[rev-vdW-DF2] elementary step SiClI2* → SiClI* + I* at the Co/Si-terminated (100) surface of CoSi (remark: this method missed its lab check): activation energy from the adsorbed reactant = 0.19 eV
[HSE] cubic diamond (carbon), Mn substitutional (remark: this method missed its lab check): highest stable defect charge state = 1 e, lowest stable net charge = -1 e
[HSE] H at an O vacancy site in amorphous In Ga oxide with In and Ga in the atomic ratio 1:2, average of 5 sites, each surrounded by 1 In + 2 Ga (remark: a learned potential made the glass; not checked against measurements; leaves out levels buried in the valence band; some of its traps are shallow in r2SCAN, and may ionise in a larger cell): filled Kohn-Sham defect level relative to the conduction band minimum, charge -1 = -1.19 eV
[r²SCAN] tantalum monophosphide in I41md (remark: not checked against measurements): area-normalized bulk ballistic conductance G_bal/A along [1-10] at 300 K = 0.0540 ×10¹⁵ S/m²
[RPBE] elemental ruthenium in P63/mmc, biaxial tension, ε_xx = ε_yy, σ_zz = 0, z ⊥ (0001): true stress averaged over the two in-plane directions at ε_biax = 12% = 32.3 GPa, true stress averaged over the two in-plane directions at ε_biax = 14% = 32.2 GPa, true stress averaged over the two in-plane directions at ε_biax = 16% = 30.3 GPa
[rev-vdW-DF2] CuCl adsorbed on Al-terminated θ-CuAl2(001) precovered with 3.4 CH3CH(CH2)CH3 per nm², 1.46 nm² cell (remark: the surface itself rearranges): Bader net charge Q_ads = -1.10 e, ΔWF on adsorption = 0.11 eV, maximum harmonic vibrational wavenumber of the adsorbate = 281 cm^-1
[LDA] perovskite-type CaZrO3, (001) film, +2% epitaxial strain, P21/m structure, pseudocubic cell with a ≤ b (remark: the same calculation in PBEsol on the r2SCAN+rVV10 structure missed its lab check): a-axis high-frequency permittivity ε_∞ = 4.71, relative permittivity at optical frequencies for E ∥ b = 4.65, cc component of the high-frequency dielectric tensor ε_∞ = 4.69
[PBEsol + Landauer transport] Σ33 (441)[1-10] symmetric tilt grain boundary in rock-salt TiN (remark: the same calculation in r2SCAN missed its lab check on pure metals' clean boundaries): area-normalized resistance = 0.722 fΩ m², mean electron reflection probability = 47.9 %, Landauer conductance per unit area = 0.6636 ×10¹⁵ S/m²